beta-Si₃N₄, Mn atom occupying a Si lattice site (MnSi), charge +1, spin 1, about Cs symmetry, nucleus: Si with 4 N at 1.72 to 1.78 Å, 3.02 Å from the atom with the most spin by HSE06 (remark: the isotropic part lacks core polarization) -> isotropic ²⁹Si hyperfine coupling a -8.43 MHz, axial ²⁹Si hyperfine coupling b (A∥ = a + 2b) -0.99 MHz
4H-SiC [P63mc], W on Si's site, 4H polytype, charge -1, spin 3/2, on the hexagonal site of Si, about C3v symmetry, nucleus: Si with 4 C at 1.85 to 1.90 Å, 3.05 Å from the atom with the most spin, mean of 3 alike by PBEsol on HSE06 geometries (remark: a mean over unlike nuclei or directions; the isotropic part lacks core polarization) -> isotropic ²⁹Si hyperfine coupling a -25.4 MHz, axial ²⁹Si hyperfine coupling b (A∥ = a + 2b) 0.63 MHz
diamond cubic Si [Fd-3m, #227], C at an interstitial site (Cᵢ), charge +1, spin 1/2, about C2v symmetry, nucleus: Si with 1 C at 1.77 Å and 2 Si at 2.29 Å, 1.77 Å from the atom with the most spin by PBEsol on HSE06 geometries (remark: another electronic state than HSE06's; the isotropic part lacks core polarization) -> isotropic ²⁹Si hyperfine coupling a 8.70 MHz, axial ²⁹Si hyperfine coupling b (A∥ = a + 2b) -0.04 MHz
alpha-quartz SiO₂ [P3₂21, #154], Au atom occupying a Si lattice site (AuSi), charge -2, spin 1/2, about C1 symmetry, nucleus: Si with 4 O at 1.56 to 1.65 Å, 3.35 Å from the atom with the most spin by HSE06 (remark: the isotropic part lacks core polarization) -> isotropic ²⁹Si hyperfine coupling a -5.80 MHz, axial ²⁹Si hyperfine coupling b (A∥ = a + 2b) -1.98 MHz